Simulation summary

r2SCAN predicts that monoclinic intermetallic RuRhPt6 in C2/m, #12 has a 4d-projected local density of states at the Fermi level per eV per ruthenium atom of 1.84, a 4d-projected local density of states at the Fermi level per eV per rhodium atom of 1.65 and a 5d-projected local density of states at the Fermi level per eV per platinum atom of 1.09. r2SCAN predicts that cubic intermetallic VMn2Ru in F-43m, #216 has a 3d-projected local density of states at the Fermi level per eV per vanadium atom of 0.92, a 3d-projected local density of states at the Fermi level per eV per manganese atom of 0.67 and a 4d-projected local density of states at the Fermi level per eV per ruthenium atom of 0.66. r2SCAN predicts that tetragonal intermetallic LaSc5Zn4 in P4/mmm, #123 has a 5d-projected local density of states at the Fermi level per eV per lanthanum atom of 1.26, a 4f-projected local density of states at the Fermi level per eV per lanthanum atom of 0.16, a 3d-projected local density of states at the Fermi level per eV per scandium atom of 1.17 and a 3d-projected local density of states at the Fermi level per eV per zinc atom of 0.020. r2SCAN predicts that monoclinic calcium zinc silicide (CaZn3Si2) in C2/m, #12 has a 3d-projected local density of states at the Fermi level per eV per calcium atom of 0.23, a 3d-projected local density of states at the Fermi level per eV per zinc atom of 0.008 and a 3p-projected local density of states at the Fermi level per eV per silicon atom of 0.18. r2SCAN predicts that trigonal intermetallic BaCa3Pd8 in P3m1, #156 has a 5d-projected local density of states at the Fermi level per eV per barium atom of 0.19, a 3d-projected local density of states at the Fermi level per eV per calcium atom of 0.11 and a 4d-projected local density of states at the Fermi level per eV per palladium atom of 0.20. r2SCAN gives rhombohedral intermetallic Co2Ni3 in R-3m, #166 a 3d-projected local density of states at the Fermi level per eV per cobalt atom of 0.96 and a 3d-projected local density of states at the Fermi level per eV per nickel atom of 0.82. r2SCAN predicts that orthorhombic barium platinum arsenide (Ba3Pt4As4) in Immm, #71 has a 5d-projected local density of states at the Fermi level per eV per barium atom of 0.19, a 5d-projected local density of states at the Fermi level per eV per platinum atom of 0.33, a 4s-projected local density of states at the Fermi level per eV per arsenic atom of 0.030 and a 4p-projected local density of states at the Fermi level per eV per arsenic atom of 0.41. r2SCAN gives monoclinic yttrium silver tin sulfide (YAg2SnS4) in P2/m, #10 a 4d-projected local density of states at the Fermi level per eV per silver atom of 0.042, a 4d-projected local density of states at the Fermi level per eV per yttrium atom of 0.11, a 5s-projected local density of states at the Fermi level per eV per tin atom of 0.35, a 5p-projected local density of states at the Fermi level per eV per tin atom of 0.042 and a 3p-projected local density of states at the Fermi level per eV per sulfur atom of 0.15. r2SCAN gives β-Cr3Al9Si a 3d-projected local density of states at the Fermi level per eV per chromium atom of 0.91, a 3p-projected local density of states at the Fermi level per eV per aluminum atom of 0.12 and a 3p-projected local density of states at the Fermi level per eV per silicon atom of 0.11. r2SCAN predicts that monoclinic scandium platinum germanide (Sc3PtGe3) in C2/m, #12 has a 3d-projected local density of states at the Fermi level per eV per scandium atom of 0.62, a 5d-projected local density of states at the Fermi level per eV per platinum atom of 0.20, a 4s-projected local density of states at the Fermi level per eV per germanium atom of 0.010 and a 4p-projected local density of states at the Fermi level per eV per germanium atom of 0.22. r2SCAN predicts that ScTiZnGa in F-43m has a 3d-projected local density of states at the Fermi level per eV per scandium atom of 0.43, a 3d-projected local density of states at the Fermi level per eV per titanium atom of 0.81, a 3d-projected local density of states at the Fermi level per eV per zinc atom of 0.005, a 4s-projected local density of states at the Fermi level per eV per gallium atom of 0.022 and a 4p-projected local density of states at the Fermi level per eV per gallium atom of 0.084. r2SCAN predicts that Sr2PtAl3 in P63/mmc has a 4d-projected local density of states at the Fermi level per eV per strontium atom of 0.30, a 5d-projected local density of states at the Fermi level per eV per platinum atom of 0.16 and a 3p-projected local density of states at the Fermi level per eV per aluminum atom of 0.28. r2SCAN predicts that tetragonal intermetallic Pt2AgAu in P4mm, #99 has a 5d-projected local density of states at the Fermi level per eV per platinum atom of 1.24, a 4d-projected local density of states at the Fermi level per eV per silver atom of 0.085 and a 5d-projected local density of states at the Fermi level per eV per gold atom of 0.13. r2SCAN gives hexagonal scandium rhodium silicide (Sc2Rh3Si) in P63/mmc, #194 a 3d-projected local density of states at the Fermi level per eV per scandium atom of 0.40, a 4d-projected local density of states at the Fermi level per eV per rhodium atom of 0.42 and a 3p-projected local density of states at the Fermi level per eV per silicon atom of 0.43. r2SCAN gives tetragonal intermetallic Ca2PdAl12 in P4/nbm, #125 a 3d-projected local density of states at the Fermi level per eV per calcium atom of 0.29, a 4d-projected local density of states at the Fermi level per eV per palladium atom of 0.055 and a 3p-projected local density of states at the Fermi level per eV per aluminum atom of 0.25. r2SCAN gives monoclinic ZrSiAs2 in Pm, #6 a 4d-projected local density of states at the Fermi level per eV per zirconium atom of 0.021, a 3p-projected local density of states at the Fermi level per eV per silicon atom of 0.009, a 4s-projected local density of states at the Fermi level per eV per arsenic atom of 0.001 and a 4p-projected local density of states at the Fermi level per eV per arsenic atom of 0.009. r2SCAN predicts that monoclinic intermetallic Cu2AgZn2Al2 in C2/m, #12 has a 3d-projected local density of states at the Fermi level per eV per copper atom of 0.083, a 4d-projected local density of states at the Fermi level per eV per silver atom of 0.085, a 3d-projected local density of states at the Fermi level per eV per zinc atom of 0.010 and a 3p-projected local density of states at the Fermi level per eV per aluminum atom of 0.34. r2SCAN gives orthorhombic intermetallic Ta4W3Rh in Pmmm, #47 a 5d-projected local density of states at the Fermi level per eV per tantalum atom of 0.36, a 5d-projected local density of states at the Fermi level per eV per tungsten atom of 0.59 and a 4d-projected local density of states at the Fermi level per eV per rhodium atom of 0.49. r2SCAN gives rhombohedral intermetallic YScAu4Ga2 in R-3m, #166 a 4d-projected local density of states at the Fermi level per eV per yttrium atom of 0.74, a 3d-projected local density of states at the Fermi level per eV per scandium atom of 0.70, a 5d-projected local density of states at the Fermi level per eV per gold atom of 0.098, a 4s-projected local density of states at the Fermi level per eV per gallium atom of 0.050 and a 4p-projected local density of states at the Fermi level per eV per gallium atom of 0.47. r2SCAN predicts that orthorhombic strontium tin silicide (Sr2SnSi) in Amm2, #38 has a 4d-projected local density of states at the Fermi level per eV per strontium atom of 0.38, a 5s-projected local density of states at the Fermi level per eV per tin atom of 0.026, a 5p-projected local density of states at the Fermi level per eV per tin atom of 0.17 and a 3p-projected local density of states at the Fermi level per eV per silicon atom of 0.19. r2SCAN gives tetragonal Sr2Pt4Ge3Bi in P-4m2, #115 a 4d-projected local density of states at the Fermi level per eV per strontium atom of 0.37, a 5d-projected local density of states at the Fermi level per eV per platinum atom of 0.32, a 4s-projected local density of states at the Fermi level per eV per germanium atom of 0.063, a 4p-projected local density of states at the Fermi level per eV per germanium atom of 0.49, a 6s-projected local density of states at the Fermi level per eV per bismuth atom of 0.061 and a 6p-projected local density of states at the Fermi level per eV per bismuth atom of 0.32. r²SCAN+rVV10 gives cubic rubidium uranium plutonium selenide (Rb2UPuSe6) in Fm-3m, #225 a 6d-projected local density of states at the Fermi level per eV per uranium atom of 0.016, a 5f-projected local density of states at the Fermi level per eV per uranium atom of 0.53, a 6d-projected local density of states at the Fermi level per eV per plutonium atom of 0.011, a 5f-projected local density of states at the Fermi level per eV per plutonium atom of 1.90 and a 4p-projected local density of states at the Fermi level per eV per selenium atom of 0.10. r2SCAN predicts that orthorhombic intermetallic Ba2Rh2In in Immm, #71 has a 5d-projected local density of states at the Fermi level per eV per barium atom of 0.42, a 4d-projected local density of states at the Fermi level per eV per rhodium atom of 0.51, a 5s-projected local density of states at the Fermi level per eV per indium atom of 0.068 and a 5p-projected local density of states at the Fermi level per eV per indium atom of 0.51. r2SCAN predicts that cubic intermetallic Sr4Pd in Pm-3m, #221 has a 4d-projected local density of states at the Fermi level per eV per strontium atom of 0.66 and a 4d-projected local density of states at the Fermi level per eV per palladium atom of 0.046. r2SCAN gives Ti2Rh2Zn in Immm a 3d-projected local density of states at the Fermi level per eV per titanium atom of 1.23, a 4d-projected local density of states at the Fermi level per eV per rhodium atom of 0.28 and a 3d-projected local density of states at the Fermi level per eV per zinc atom of 0.015. r2SCAN gives cubic Am in Fm-3m, #225 a 6d-projected local density of states at the Fermi level per eV per americium atom of 0.60 and a 5f-projected local density of states at the Fermi level per eV per americium atom of 0.34. r2SCAN predicts that LaGaGe2 in P-3m1 has a 5d-projected local density of states at the Fermi level per eV per lanthanum atom of 0.48, a 4f-projected local density of states at the Fermi level per eV per lanthanum atom of 0.17, a 4s-projected local density of states at the Fermi level per eV per gallium atom of 0.28, a 4p-projected local density of states at the Fermi level per eV per gallium atom of 0.30, a 4s-projected local density of states at the Fermi level per eV per germanium atom of 0.091 and a 4p-projected local density of states at the Fermi level per eV per germanium atom of 0.30. r2SCAN gives trigonal strontium calcium iridium oxide (SrCaIrO6) in P-31c, #163 a 4d-projected local density of states at the Fermi level per eV per strontium atom of 0.13, a 3d-projected local density of states at the Fermi level per eV per calcium atom of 0.081, a 5d-projected local density of states at the Fermi level per eV per iridium atom of 1.60 and a 2p-projected local density of states at the Fermi level per eV per oxygen atom of 0.46. r2SCAN predicts that orthorhombic scandium tin selenide (Sc2SnSe) in Pmmn, #59 has a 3d-projected local density of states at the Fermi level per eV per scandium atom of 0.38, a 5s-projected local density of states at the Fermi level per eV per tin atom of 0.002, a 5p-projected local density of states at the Fermi level per eV per tin atom of 0.23 and a 4p-projected local density of states at the Fermi level per eV per selenium atom of 0.030. r2SCAN gives MgAgAuGa in F-43m a 4d-projected local density of states at the Fermi level per eV per silver atom of 0.036, a 5d-projected local density of states at the Fermi level per eV per gold atom of 0.057, a 4s-projected local density of states at the Fermi level per eV per gallium atom of 0.099 and a 4p-projected local density of states at the Fermi level per eV per gallium atom of 0.39. r2SCAN gives orthorhombic intermetallic CaIrGa in Imma, #74 a 3d-projected local density of states at the Fermi level per eV per calcium atom of 0.23, a 5d-projected local density of states at the Fermi level per eV per iridium atom of 0.53, a 4s-projected local density of states at the Fermi level per eV per gallium atom of 0.040 and a 4p-projected local density of states at the Fermi level per eV per gallium atom of 0.35. r2SCAN gives orthorhombic thorium ruthenium hydride (ThRuH3) in Cmcm, #63 a 6d-projected local density of states at the Fermi level per eV per thorium atom of 0.24, a 5f-projected local density of states at the Fermi level per eV per thorium atom of 0.072, a 4d-projected local density of states at the Fermi level per eV per ruthenium atom of 0.28 and a 1s-projected local density of states at the Fermi level per eV per hydrogen atom of 0.016.